First-principles data

Crystal	System	Theory	Remark	Core-level Zn 2p3/2 binding-energy shift (relative to the substrate's own line) [eV]	Initial-state part of the Zn 2p3/2 shift (relative to the substrate's own line) [eV]
hydroxylated wurtzite ZnO(0001), with 5.6 bridging OH per nm²	surface Zn atom (bonded to 4 O; 1.3 Å below the adsorbate-free surface's top heavy atom; one of 2 alike) beside the adsorbed product of the step O-ZnMe* + H2O → O-Zn(OH)* + CH4 (earlier: ZnMe2 binds at O-H and loses Me as CH4), coverage 0.92 per nm²	r²SCAN ΔSCF on r²SCAN+rVV10 geometries	its lab check passed, but had no case like this; the slab has an unscreened polarization field; the slab's own field lowers the top's lines by roughly 0.2 eV against the substrate's; the product may have lower forms	0.33	0.31